With DFT-PBEsol, we obtain for Ga2SiTe [P-4m2] a K$_{0}$ of 56 GPa.
Calculations on calcium strontium orthosilicate [P2$_{1}$/c] with DFT-HSE06 yield a calculated bandgap energy of 6.51 eV.
With DFT-HSE06, we obtain for Zn$_{2}$PBr [I$\bar{4}$2d] an average volume per atom of 24.0 Å^3/atom.
With DD-r2SCANH with spin-orbit coupling, we obtain for Ag$_{2}$HgSiSe$_{2}$S$_{2}$ [C2] a calculated bandgap energy of 1.38 eV.
With DFT-r2SCAN, we obtain for ZrTaC$_{2}$ [R$\bar{3}$m] an average volume per atom of 12.0 Å^3/atom.
With RPA on RPBE's orbitals, for r2SCAN's lowest face, we obtain for Ti$_{2}$BN [P6$_{3}$/mmc] a RPA surface energy of 2.70 J m⁻².
Calculations on Ca3(BO3)2 [R-3c] with an estimate of Ce³⁺'s light (r2SCAN+U ΔSCF and a learned potential's force constants) yield a predicted Stokes shift ΔS of the Ce³⁺ activator of 0.24 eV and an est. emission FWHM per band (Ce³⁺ doublet, 300 K) of 200 meV.
Calculations on CaTbAlTe$_{4}$ [Pnma] with derived from HSE06, and from the study of doping limits (r2SCAN+rVV10, against HSE06's band edges) yield a separation of the n-type and p-type Fermi-level pinning energies of 0.87 eV.